AgCs4I2Cl in P2/m
functional: r2SCAN+rVV10
distance to the next valence band: 1.78 eV

PaYRb2Se4 in P2/m
functional: r2SCAN+rVV10
nearest neighbours (Y–Se): 2.89 Å
nearest neighbours (Pa–Se): 2.93 Å
nearest neighbours (Rb–Se): 3.38 Å

Pt6Sn2B in C2/m, 119Sn Mössbauer spectrum
functional: DFT (r2SCAN)
isomer shift against CaSnO3 or SnO2 (Sn): 1.65 mm/s
quadrupole splitting (Sn): -0.46 mm/s
field gradient Vzz (Sn): 5.15 ×10²¹ V/m²
field gradient's asymmetry (Sn): 0.72

AlCuPtMg in F-43m
functional: DFT (r2SCAN)
nearest neighbours (Cu–Al): 2.65 Å
nearest neighbours (Mg–Pt): 2.65 Å
nearest neighbours (Pt–Al): 2.65 Å